First-principles data

Al2B6Mg(10-10) surface [P6/mmm], 18.2 Å slab | SevenNet-l3i5 (machine-learned potential) | surface energy per unit area: 2.32 J m-2
Ga2MgN4Si(100) surface [I-42m], 4.5 Å slab | PBEsol | surface energy per unit area: 3.18 J m-2
FeRhNi2 [I4/mmm], (100) surface, 5.3 Å film | PET-OMat-S (machine-learned potential) | surface energy per unit area: 2.32 J m-2
LaPdSn(001) surface [Pnma], 15.8 Å slab | r2SCAN+SOC (remark: doubtful: it includes the strain energy of another functional's geometry) | surface energy per unit area: 1.25 J m-2
ScTa2Ru [Immm], (010) surface, 4.5 Å film | PBEsol | surface energy per unit area: 2.12 J m-2
Gd2S3(001) surface [Pnma], 15.1 Å slab | PBEsol | surface energy per unit area: 1.20 J m-2
AlCaPdSi2(100) surface [I-4m2], 6.1 Å slab | r2SCAN | surface energy per unit area: 1.23 J m-2
AuCaSr2(010) surface [Pnma], 20.6 Å slab | r2SCAN | surface energy per unit area: 0.45 J m-2